crystal & space group & case & theory & remark & result \\
\hline
PuIn$_2$ & Cmmm & (100) plane strained biaxially by +2.25%, remaining dimensions unchanged & TASK & not the ground state & density of states within about 0.4 eV of the Fermi level 1.446 states/eV per atom; largest spin moment on one atom 5.628 μB \\
CdTiN$_2$ & Pna2$_1$ & - & DFT-PBEsol & - & hole mass (harmonic mean over directions) 1.201 m_e \\